DFT results

Crystal, System, Functional, Remark, "Formation energy relative to SiH4(g), HI(g) and H2(g) [eV]"
SiH2I adsorbed on Si-terminated NbSi2(10-12) precovered with 13.7 Si per nm², 1.53 nm² cell, r2SCAN+rVV10//rev-vdW-DF2, the same calculation in rev-vdW-DF2 missed its lab check on clean surfaces; the layer has a lower arrangement that the search missed, -1.69